Simulation summary

RPBE on rescaled r²SCAN geometries gives an unsupported (10-10) film with a thickness of 0.51 nm, made of titanium (space group P63/mmc) (4 atomic layers thick, outermost Ti layer on each side 0.85 Å from the subsurface layer before relaxation) (remark: a lower magnetic state may have been missed; functionals differ widely on its moments) a largest atomic moment, m_max of 0.55 Bohr magnetons, a minimum atomic magnetic moment m_min (negative when opposite to the largest moment) of 0.05 Bohr magnetons and a sum of local magnetic moments per 4-atom cell of 1.20 Bohr magnetons. PBEsol on rescaled r²SCAN geometries predicts that a free-standing [0001] nanowire (d = 1.59 nm) of tungsten carbide (space group P-6m2) (modeled as a periodic W27C27 cell of 54 atoms) (remark: functionals differ widely on its moments) has a largest atomic moment, m_max of 0.00 Bohr magnetons. PBEsol on rescaled r²SCAN geometries gives an unsupported (11-20) film with a thickness of 0.65 nm, made of molybdenum phosphide (space group P-6m2) (4 atomic layers thick, top surface covered by an ordered chlorine overlayer at 5.6 atoms nm⁻²) (remark: functionals differ widely on its moments) a largest atomic moment, m_max of 0.00 Bohr magnetons. r2SCAN predicts that cleavage along the (0001) plane of IrAl3 (space group P63/mmc) (Na3As-type, cut at an interlayer spacing of 1.24 Å, symmetric Al termination) (remark: r2SCAN probably overstates the clean faces' magnetism) has a largest site magnetic moment with the two halves pulled rigidly apart by 1.4 Å of 0.07 Bohr magnetons, a largest site magnetic moment with the two halves pulled rigidly apart by 1.9 Å of 0.13 Bohr magnetons, a largest site magnetic moment with the two halves pulled rigidly apart by 2.6 Å of 0.16 Bohr magnetons, a largest site magnetic moment with the two halves pulled rigidly apart by 3.6 Å of 0.16 Bohr magnetons and a largest site magnetic moment with the two halves moved rigidly far apart of 0.16 Bohr magnetons. r2SCAN predicts that an unsupported (11-20) film with a thickness of 0.68 nm, made of ruthenium metal (space group P63/mmc) (5 atomic layers thick, top surface covered by an ordered nitrogen overlayer at 5 atoms nm⁻²) (remark: magnetic here, unlike the bulk, perhaps spuriously; functionals differ widely on its moments) has a largest atomic moment, m_max of 1.05 Bohr magnetons, a minimum atomic magnetic moment m_min (negative when opposite to the largest moment) of -0.16 Bohr magnetons and a sum of local magnetic moments per 11-atom cell of 1.89 Bohr magnetons. PBEsol on rescaled r²SCAN geometries predicts that a free-standing [100] nanowire (d = 2.05 nm) of tantalum phosphide (space group I41md) (modeled as a periodic Ta35P35 cell of 70 atoms) (remark: partly reconstructed from the ideal cut) has a largest atomic moment, m_max of 0.30 Bohr magnetons, a minimum atomic magnetic moment m_min (negative when opposite to the largest moment) of -0.22 Bohr magnetons and a sum of local magnetic moments per 70-atom cell of 0.07 Bohr magnetons. PBEsol on rescaled r²SCAN geometries predicts that a free-standing [110] nanowire (d = 0.95 nm) of Al2Sc (space group Fd-3m) (modeled as a periodic Al14Sc7 cell of 21 atoms) (remark: the density wasn't fully converged) has a largest atomic moment, m_max of 0.23 Bohr magnetons, a minimum atomic magnetic moment m_min (negative when opposite to the largest moment) of 0.00 Bohr magnetons and a sum of local magnetic moments per 21-atom cell of 1.32 Bohr magnetons. RPBE on rescaled r²SCAN geometries gives a free-standing [110] nanowire (d = 0.42 nm) of tantalum monocarbide (space group Fm-3m) (modeled as a periodic Ta2C2 cell of 4 atoms) a largest atomic moment, m_max of 0.46 Bohr magnetons, a minimum atomic magnetic moment m_min (negative when opposite to the largest moment) of -0.04 Bohr magnetons and a sum of local magnetic moments per 4-atom cell of 0.84 Bohr magnetons. r2SCAN predicts that a free-standing [111] nanowire (d = 0.61 nm) of hafnium mononitride (space group Fm-3m) (modeled as a periodic Hf10N10 cell of 20 atoms) (remark: partly reconstructed from the ideal cut; magnetic here, unlike the bulk, perhaps spuriously; another spin state competes) has a largest atomic moment, m_max of 0.18 Bohr magnetons, a minimum atomic magnetic moment m_min (negative when opposite to the largest moment) of -0.02 Bohr magnetons and a sum of local magnetic moments per 20-atom cell of 0.79 Bohr magnetons. RPBE on rescaled r²SCAN geometries predicts that an unsupported (001) film with a thickness of 2.98 nm, made of titanium disilicide (space group Fddd) (thickness of 14 atomic layers, top surface covered by an ordered layer of adsorbed nitrogen at 5.1 atoms nm⁻², lattice parameters ordered a < b < c) (remark: functionals differ widely on its moments) has a largest atomic moment, m_max of 0.00 Bohr magnetons. r2SCAN predicts that cleavage through a sheet of Fe on Mo sites in the (001) plane of MoSi2 (space group I4/mmm) (C11b structure, 2.44 Fe per nm² or 1 per 4 primitive cells of the plane, neutral cell, cut between atomic planes 1.33 Å apart, with Si outermost on both sides) has a largest site magnetic moment with the two halves pulled rigidly apart by 2.2 Å of 1.98 Bohr magnetons and a largest site magnetic moment with the two halves moved rigidly far apart of 1.97 Bohr magnetons.